First-principles data

Task: estimate the PBEsol result for Al$_{3}$TiY$_{2}$ (space group R$\bar{3}$m).
Answer: ΔH$_{f}$ -0.45 eV atom⁻¹

Task: estimate the r2SCAN+U result for As$_{2}$BaMnO$_{8}$ (space group C2/m).
Answer: ΔH$_{f}$ -1.97 eV atom⁻¹

Task: estimate the r2SCAN result for KLaO$_{7}$Ta$_{2}$ (space group Amm2).
Answer: ΔH$_{f}$ -3.20 eV atom⁻¹

Q: What does r2SCAN give for BiInO$_{4}$ (space group P2$_{1}$/c)?
A: The ΔH$_{f}$ is -1.30 eV atom⁻¹.

Q: What does r2SCAN+rVV10 give for NaCl-type SSn?
A: The ΔH$_{f}$ is -0.43 eV atom⁻¹.
Experimentally, SSn (herzenbergite, Pnma) has a formation enthalpy of -24 kcal/mol, or -0.52 eV/atom.

Task: estimate the r2SCAN result for CuAl3As2Se2 (space group P-4m2).
Answer: ΔH$_{f}$ -0.68 eV atom⁻¹

Q: What does r2SCAN+rVV10 give for FeCo4Al (space group C2/m)?
A: The ΔH$_{f}$ is -0.20 eV atom⁻¹.

Task: estimate the r2SCAN result for Al$_{3}$LaMg (space group I$\bar{4}$m2).
Answer: ΔH$_{f}$ -0.36 eV atom⁻¹